{"compound": "(11-20)-oriented CdPbTe2 surface", "space_group": "R-3m, No. 166", "system": "4.5 Å film", "method": "DFT-LDA", "ionization energy [eV]": 5.11}
{"compound": "tetragonal BiIO", "system": "atomically thin sheet, 2 layers", "method": "rev-vdW-DF2", "hole mass (harmonic mean over directions) [m_e]": 0.507}
{"compound": "(11-20)-oriented Al2CTe surface", "space_group": "R3m, No. 160", "system": "3.6 Å film", "method": "DFT (PBE)", "remark": "doubtful: it includes the strain energy of another functional's geometry", "surface energy [J/m2]": 0.41}
{"compound": "BiO2SSc", "space_group": "Cmcm, No. 63", "method": "DFT (PBEsol)", "density [g/cm³]": 6.701, "mean distance to the nearest neighbour [Å]": 2.302, "lattice constant a [Å]": 5.262, "lattice constant b [Å]": 11.49, "lattice constant c [Å]": 5.212, "mean distance from Bi to its 4 nearest neighbours [Å]": 2.308}
{"compound": "(10-10)-oriented hexagonal CdTe surface", "system": "8.1 Å film", "experimental value": "CdTe (F-43m): ionisation energy = 5.8 eV", "method": "HSE06@PBE", "ionization energy [eV]": 5.77}
{"compound": "As2Ta", "space_group": "C2/m, No. 12", "method": "DFT (PBEsol)", "formation energy [eV/atom]": -0.52}
{"compound": "In3NiPd", "space_group": "P3m1, No. 156", "method": "DFT (PBEsol)", "lattice constant a [Å]": 4.433, "lattice constant c [Å]": 5.419, "density [g/cm³]": 9.173, "mean distance to the nearest neighbour [Å]": 2.677, "shortest distance between two atoms [Å]": 2.640}
{"compound": "Al2NiRu", "space_group": "Fm-3m, No. 225", "system": "Pt_Ni center, 1 in 8", "method": "MS2", "remark": "doubtful: it includes the strain energy of another functional's geometry", "substitution energy [eV]": -0.94}
{"compound": "(10-10)-oriented AgCoSb2 surface", "space_group": "P-3m1, No. 164", "system": "3.5 Å film", "method": "DFT-LDA", "density of states within about 0.2 eV of the Fermi level [states/eV per atom]": 1.150}
{"compound": "In4Ga2Al2Sb3As5", "space_group": "Cm", "method": "vdW-DF-C09", "volume [Å³/atom]": 28.3}
{"compound": "I2Zn", "space_group": "P42/nmc, No. 137", "experimental value": "a = 4.338, c = 11.788 Å (HgI2 type (C13), tetragonal, 298 K); I2Zn (phase not stated): density = 4.74 g/cm³ (hexagonal)", "method": "r²SCAN+D3(BJ)", "lattice constant a [Å]": 4.153, "lattice constant c [Å]": 12.56, "density [g/cm³]": 4.892, "mean distance to the nearest neighbour [Å]": 2.622, "mean spacing of the layers [Å]": 6.281}
{"compound": "BiSbSTe2", "space_group": "R3m", "method": "MACE-MPA-0+D3(BJ) (machine-learned potential)", "bulk modulus [GPa]": 39}